At the r2SCAN+SOC level, a neutral missing N atom (site 4 of 4) in V2W3CN4 (P3m1) (40-atom host supercell, chemical potentials taken from the elemental phases) (remark: doubtful: it includes the strain energy of another functional's geometry) shows a formation energy of 1.77 eV.

According to PBEsol, the (11-20) surface of CaIrGaAl (R3m) (12.8 Å film) has a surface energy of 1.35 J/m2.

According to r2SCAN+D3(BJ), a sheet of Sn2SSe3 (P2/m) (2 layers) has a cleavage energy of 0.30 J/m2.

At the r2SCAN+rVV10 level, Pd replacing Ni in PtNiCu2 (I4/mmm) (1 in every 8 substituted) shows a density of states within about 0.4 eV of the Fermi level of 1.018 states/eV per atom, a spin polarisation near the Fermi level of -34.80 %, a net spin moment of the cell of 4.23 μB and a largest spin moment on one atom of 0.614 μB.

At the vdW-DF-cx level, a neutral Bi-on-Te antisite (next to 2 Bi and 1 Sb) in Bi5SbS4Te5 (P1) (30-atom cell, from the pure elements) (remark: doubtful: it includes the strain energy of another functional's geometry) shows a formation energy of 0.60 eV.

At the HSE03 level, a (001)-oriented surface of Y2OS2 (P2_1/c) (thickness t = 10.1 Å) shows a calculated smallest direct gap of 3.482 eV.

According to LDA, a neutral W-on-Ta antisite in TaNb3W2C3 (P3m1) (36-atom cell) has a density of states within about 0.4 eV of the Fermi level of 0.402 states/eV per atom.

According to MEAM (force field), Mn5FeCo4 (P4/mmm) has an elastic constant C44 of 93.04 GPa, a Poisson's ratio (Hill average) of 0.398, a longitudinal speed of sound in a polycrystal of 5.223 km/s, a transverse speed of sound in a polycrystal of 2.154 km/s and an elastic Debye temperature of 321.5 K.

At the rVV10 level, a sheet of BaBi2O4 (R-3m) (1L nanosheet) shows a calculated band gap of 2.81 eV.

According to PBEsol+DMFT, a (11-20)-oriented surface of Ta2VO6 (P-31m) (thickness t = 7.7 Å) has a largest lasting moment of a d shell in the paramagnet of 2.930 μB and a largest instantaneous moment of a d shell of 3.030 μB.

According to r2SCAN, Ga replacing Ge (site 4 of 6) in Ge3C4 (Cm) (1 in every 18 substituted) (remark: doubtful: two programs disagree under PBEsol) has a lattice constant a of 14.56 Å and a mean distance from the doped site to its nearest neighbour of 2.162 Å.

According to r2SCAN, Co substituting for Ir (site 1 of 3) in La2TiIr4Ge3 (C222) (1 in 12) has a density of states within about 0.4 eV of the Fermi level of 0.649 states/eV per atom.

At the r2SCAN-L level, TaNbRu3 (Cmcm) shows a calculated band gap of 0.00 eV.

According to r2SCAN, SnSeO5 (C2/c) has a formation energy of -1.08 eV/atom.

At the r2SCAN level, IrRhZnSn (F-43m) shows a density of states within about 0.2 eV of the Fermi level of 0.513 states/eV per atom and a mean Fermi velocity of 4.068 10⁵ m/s.

According to WC, Hf substituting for Ti (site 3 of 3) in Ti3SiO8 (Pm) (1 in 6) (remark: doubtful: it includes the strain energy of another functional's geometry) has a substitution energy of -0.88 eV.

According to PBEsol, PtCuZn3 (C2/c) has a volume of 13.3 Å³/atom.

At the r2SCAN level, a (100)-oriented surface of La4Pd2Ag5 (P2/m) (thickness t = 7.4 Å) shows a density of states within about 0.2 eV of the Fermi level of 0.680 states/eV per atom.

At the SOGGA level, a (101)-oriented surface of Hf4NiAl (P4/mcc) (thickness t = 6.1 Å) shows a calculated band gap of 0.00 eV.

According to LDA, a neutral missing O atom (2-fold site) in a sheet of copper(II) sulfate (24-atom supercell) (remark: doubtful) has an electron affinity of 7.17 eV.

According to r2SCAN, Ge replacing Al in Nb4AlC2P (P-6m2) (1 in every 4 substituted) has a substitution energy of 0.08 eV.

According to r2SCAN+D3(BJ)-ATM, a (110)-oriented surface of ScAu2Zn (Fm-3m) (thickness t = 6.9 Å) has a surface energy of 1.30 J/m2.

At the r2SCAN+rVV10 level, PtCo4Ni3 (Pmm2) shows a calculated band gap of 0.00 eV.

At the r2SCAN level, Rh3Ni (I4/mmm) shows a density of states within about 0.2 eV of the Fermi level of 1.121 states/eV per atom, a mean Fermi velocity of 3.680 10⁵ m/s, a spin polarisation near the Fermi level of -24.18 % and a largest spin moment on one atom of 0.939 μB.

At the LDA level, the (001) surface of CeRuSn (C2/m) (19.2 Å film) (remark: doubtful: it includes the strain energy of another functional's geometry) shows a surface energy of 1.47 J/m2.

According to PBEsol, a (11-20)-oriented surface of Ba4IrCuZn2 (P-6m2) (thickness t = 8.9 Å) has a work function of 2.64 eV.

According to OFR2, a neutral missing Ge atom (next to 4 Si) in ordered Si0.5Ge0.5 (R3) (32-atom simulation cell, Si-rich chemical potentials) (remark: doubtful: it includes the strain energy of another functional's geometry) has a formation energy of 2.00 eV.

At the PBEsol level, a (001)-oriented surface of Ta11Ru (Immm) (thickness t = 13.7 Å) shows a surface energy of 2.78 J/m2.

According to PET-OMat-S (machine-learned potential), Nb8In (I4/mmm) has a volume of 18.8 Å³/atom.

According to r2SCAN+D3(BJ), a sheet of GaAlSe3 (C2/m) (1 layer) has a formation energy of -0.70 eV/atom.

According to LDA, Sn replacing Y in yttrium hexaboride (Pm-3m) (1 in every 8 substituted) (remark: doubtful: it includes the strain energy of another functional's geometry) has a substitution energy of 4.63 eV.

According to PBEsol, Zr replacing Mo in gamma-molybdenum monocarbide (1 in every 18 substituted) has a density of states within about 0.4 eV of the Fermi level of 0.302 states/eV per atom.